Q: What does r²SCAN on r²SCAN+rVV10 geometries give for the adsorbed product of the step O-Sc(C5H5)2* + O3 → O-Sc(C5H5)(C5H5O3)* (earlier: ScCp3 binds at O-H and loses Cp as CpH) on OH-terminated α-cristobalite SiO<sub>2</sub>(101) bearing 4.9 single Si–OH groups per square nanometer (surface coverage 0.61 nm⁻²) (remark: the product may have lower forms)?
A: The adsorbate-induced vacuum level shift relative to the adsorbate-free surface is -0.08 eV.

Task: estimate the DD-PBE0 on HSE06 geometries result for substitutional Ag on the Hf site in monoclinic HfO<sub>2</sub> (No. 14) (charge +2, spin 1/2, about C1 symmetry, nucleus: Ag with 6 O at 1.95 to 2.10 Å, part of the defect, 2.84 Å from the atom with the most spin) (remark: transition-metal guests' couplings missed their lab check).
Answer: Fermi contact term a for ¹⁰⁷Ag 3.44 MHz and silver-107 anisotropic hyperfine interaction parameter b (with A∥ = a + 2b) 0.21 MHz